{"compound": "InGaZnO4 with an amorphous structure", "system": "O atom (bonded to 2 In and 2 Zn; 3.18 Å from the defect) at an O vacancy (charge 0; the missing O was bonded to 1 In, 1 Ga and 2 Zn; nearest metals Ga at 1.5 Å, Zn at 1.7 Å, In at 2.3 Å, Zn at 2.6 Å and Zn at 3.3 Å)", "method": "r2SCAN meta-GGA", "remark": "not checked against measurements; a learned potential made the glass; with the core hole its sign may differ", "initial-state oxygen 1s core-electron binding energy minus its mean value in the film without defects [eV]": 0.46, "initial-state oxygen 1s core-electron binding energy minus that of the same atom without the defect [eV]": 0.02}